First-principles data

According to r2SCAN, P on Si's site with added H near the interface of SiO2 on Si0.75Ge0.25(001) strained to Si (3.5 Å deep in Si0.75Ge0.25, measured from interface 1) (remark: one site in one model; a metastable level in HSE06; the passivant doesn't stay bonded at the defect; the same calculation in HSE06 missed its lab check) has a transition level above valence band of Si0.75Ge0.25 (+2/+1) of 0.00 eV.